Computed values

At the PBEsol on HSE06 geometries level, the V_O–Sr_Hf pair in ferroelectric orthorhombic HfO2 (charge +1, spin 1/2, on the O site with 3 Hf at a mean 2.10 Å, about C1 symmetry, nucleus: Sr with 7 O at 2.30 to 2.72 Å, part of the defect, 2.67 Å from the atom with the most spin) (remark: this charge is never the stable one; the electron may be partly the host's own; the isotropic part lacks core polarization) shows an isotropic HFC of ⁸⁷Sr of -0.41 MHz and an axial hyperfine constant b(⁸⁷Sr) (with A∥ = a + 2b) of -1.51 MHz.
According to PBEsol on HSE06 geometries, a Sr_Al center in wurtzite AlN [P63mc] (charge 0, spin 1/2, about Cs symmetry, nucleus: Sr with 5 N at 2.28 to 2.95 Å, part of the defect, 2.28 Å from the atom with the most spin) (remark: the isotropic part lacks core polarization) has an isotropic HFC of ⁸⁷Sr of 17.3 MHz and an axial hyperfine constant b(⁸⁷Sr) (with A∥ = a + 2b) of -16.3 MHz.
According to HSE06, the Ta_Hf–Sr_Hf pair in ordered Hf0.5Zr0.5O2 [Pc] (polar orthorhombic phase, Hf and Zr in alternate (001) planes, charge 0, spin 1/2, about C1 symmetry, nucleus: Sr with 8 O at 2.32 to 3.05 Å, part of the defect, 2.33 Å from the atom with the most spin) (remark: this charge is never the stable one; the isotropic part lacks core polarization) has an isotropic HFC of ⁸⁷Sr of -19.2 MHz and an axial hyperfine constant b(⁸⁷Sr) (with A∥ = a + 2b) of -6.84 MHz.
According to r2SCAN on HSE06 geometries, Cl on O's site next to Sr on Zr's site in monoclinic ZrO2 [P21/c] (charge -2, spin 1/2, on the O site with 3 Zr at a mean 2.09 Å, about C1 symmetry, nucleus: Sr with 6 O at 2.28 to 2.52 Å and 1 Cl at 2.74 Å, part of the defect, 3.64 Å from the atom with the most spin) (remark: the isotropic part lacks core polarization) has an isotropic HFC of ⁸⁷Sr of 0.20 MHz and an axial hyperfine constant b(⁸⁷Sr) (with A∥ = a + 2b) of -0.09 MHz.
At the DD-PBE0 on HSE06 geometries level, Na on Sr's site next to Na on Sr's site in tetragonal SrTiO3 [I4/mcm] (charge -1, spin 1/2, about C1 symmetry, nucleus: Sr with 12 O at 2.59 to 2.93 Å, 2.79 Å from the atom with the most spin) (remark: this charge is never the stable one; some of the distortion may be the host's own; the isotropic part lacks core polarization) shows an isotropic HFC of ⁸⁷Sr of 2.81 MHz and an axial hyperfine constant b(⁸⁷Sr) (with A∥ = a + 2b) of -0.13 MHz.